Calculated properties

With HSE06, we obtain for a (010)-oriented surface of La5YIn6 (Immm, orthorhombic) (7.7 Å film) an E_vac − EF of 3.6 eV.
With HSE06, we obtain for a (001)-oriented surface of Ag7Cu2 (P-1, triclinic) (12.0 Å film) an E_vac − EF of 4.2 eV.
With HSE06, we obtain for a (101)-oriented surface of RhCu4Zn5 (P4/mmm, tetragonal) (5.8 Å film) an E_vac − EF of 4.1 eV.
With HSE03, we obtain for a (100)-oriented surface of CaAuZn3 (I4mm, tetragonal) (4.1 Å film) an E_vac − EF of 3.4 eV.
Calculations on a (010)-oriented surface of NbPtGe (Pnma, orthorhombic) (9.8 Å film) with HSE06 yield an E_vac − EF of 4.5 eV.
With HISS+SOC, we obtain for a thin (101)-oriented layer of HfPt2 (about 13 Å thick ({301} on the underlying tetragonal axes), with Cu for the outermost Pt) an E_vac − EF of 4.1 eV.
Calculations on the (110) surface of Sc4Rh3Cu (P4/mmm) (6.7 Å film) with PBEsol yield an E_vac − EF of 4.0 eV.
With PBEsol, we obtain for a (11-20)-oriented surface of KZrTe2 (R3m, rhombohedral) (4.1 Å film) (remark: doubtful: the cell's symmetry or starting geometry may have kept it from a lower structure) an E_vac − EF of 3.3 eV.